Cs3Li2PuBr8 (P-3m1); r2SCAN+U; average QTAIM atomic volume of Cs 42.5 Å^3; average QTAIM atomic volume of Li 3.9 Å^3; average QTAIM atomic volume of Pu 21.0 Å^3; average QTAIM atomic volume of Br 46.7 Å^3
Sm2CdGe2 (P4/mbm); r2SCAN meta-GGA; spectral position of the reflectivity minimum 490 nm; reflectivity at the bottom of the spectral dip 48 %
monoclinic NiGe14Si17 (Pm, monoclinic); r2SCAN meta-GGA; nearest-neighbour Ni–Si distance 2.20 angstrom; nearest-neighbour Ni–Ge distance 2.28 angstrom; Si–Si nearest-neighbor distance 2.34 angstrom; nearest-neighbour Ge–Si distance 2.38 angstrom
Y2FePtC (P4/mmm); r2SCAN meta-GGA; volume-normalized absorption cross section of a small nanosphere in water (400–700 nm) 18 μm²/μm³; volume-normalized absorption cross section of a small nanosphere in water (700–1350 nm) 7.0 μm²/μm³
monoclinic Sc2Pd2Ga3Al (Cm, monoclinic); r2SCAN meta-GGA; B0 117 GPa
tetragonal Sr2ScO3Br (P4/nmm, tetragonal); r2SCAN+rVV10; average QTAIM atomic volume of Sr 17.2 Å^3; average QTAIM atomic volume of Sc 8.5 Å^3; average QTAIM atomic volume of O 15.3 Å^3; average QTAIM atomic volume of Br 33.3 Å^3
monoclinic NiPt2 (P2_1/c, monoclinic); r2SCAN meta-GGA; magnetic moment 0.54 μB/atom
trigonal K2LiIrCl6 (P-3m1, trigonal); r2SCAN+rVV10; formation enthalpy -1.67 eV/atom
Ga3Ge (Fm-3m); r2SCAN meta-GGA; mean net atomic charge of Ga from Bader analysis 0.08 e; mean net atomic charge of Ge from Bader analysis -0.24 e
hexagonal CaRh2Ga3 (P6/mmm, hexagonal); r2SCAN meta-GGA; formation enthalpy -0.72 eV/atom
tetragonal nickel monoboride (I4_1/amd, tetragonal); r2SCAN meta-GGA (remark: metallic, and in good metals electrons carry most of the heat); electronic thermal conductivity from the Wiedemann–Franz law at room temperature 23 W m-1 K-1; ratio of bulk modulus to shear modulus 2.43; longitudinal speed of sound 7.67 km/s; speed of sound (transverse waves) 3.96 km/s; average sound velocity 4.43 km/s; T_Debye 662 K; κph,min 2.2 W m-1 K-1
trigonal GdCu2InO4 (P-3m1, trigonal); r2SCAN meta-GGA; nearest-neighbour Cu–O distance 1.81 angstrom; nearest-neighbour In–O distance 2.23 angstrom; nearest-neighbour Gd–O distance 2.29 angstrom
LaEuPd2 (Amm2); r2SCAN meta-GGA; theoretical VBM–CBM gap 0.00 eV
tetragonal Mn2Ni9Ge (P4/mmm, tetragonal); r2SCAN meta-GGA; (ρλ)_max (worst transport axis) 13.0 ×10⁻¹⁶ Ω m²; spin polarisation of the current 62 %
orthorhombic Ba2ScP2 (Ibam, orthorhombic); r2SCAN+rVV10; R at λ = 450 nm 29 %; R at λ = 550 nm 23 %; R at λ = 633 nm 20 %; R at λ = 650 nm 19 %
olivine MgNiSiO4; r2SCAN+U; electron effective mass me* along the b direction 3.1 m_e; me* along a 25 m_e